At the r2SCAN+rVV10 level, the etch step (*N)2(*NH)Si(CH3) + HCl(g) → (*N)2(*NH)SiCl + CH4(g) (HCl replacing CH3) on β-Si3N4(0001) slab capped with 6.0 NH2/nm² and 6.0 NH/nm² (1.50 nm² cell) (remark: not checked against measurements; a proton is already shared or passed in the adsorbed state) shows an energy change on adsorption of the intact reactant (negative if bound) of -1.06 eV. At the rev-vdW-DF2//r2SCAN+rVV10 level, the etch step (*Ge)2GeI2 + I(g) → (*Ge)GeI3 + *Ge• (I• breaking the Ge-Ge back bond; once the site has reacted with 1 HI) on Ge(111), with one H on each top Ge atom (1.25 nm² cell) (remark: not checked against measurements; without the halogen atom's spin-orbit coupling) shows an energy of adsorption before the reaction step (negative if bound) of -0.74 eV and a reaction energy from the separated reactants to the product, at the best site found of -0.94 eV. At the r2SCAN+rVV10 level, the reaction O-WCl4* + Si2H6 → O-WHCl3* + SiH2(SiH3)Cl (ligand swap with a co-reactant; following O-H* + WCl5 → O-WCl4* + HCl; the grafted W is bonded to one O and one OH of the surface) on α-cristobalite SiO2(101) with single silanols (one OH per surface Si) at 4.9 per nm² (1.63 nm² cell) (remark: not checked against measurements; the reference surface relaxed to a lower form) shows an energy of adsorption before reaction, with negative values for bound states of -0.36 eV, an energy of the separated products relative to the separated reactants of 0.43 eV, an energy of the separated products relative to the separated reactants, at the best site found of 0.35 eV, a reaction energy ΔE, separated reactants → adsorbed products (before desorption) of -0.15 eV and a desorption energy of the gaseous product of 0.57 eV. At the r2SCAN+rVV10 level, the etch step (*Si)2(*SiF)SnF + HF(g) → (*Si)2SnF2 + *SiHF (HF breaking the Sn-Si dimer bond; Sn in place of the reacting Si atom) on Si(100)(2×1) with two F atoms per dimer (one on each Si) (1.18 nm² cell) (remark: not checked against measurements) shows an energy change on adsorption of the intact reactant (negative if bound) of -0.67 eV.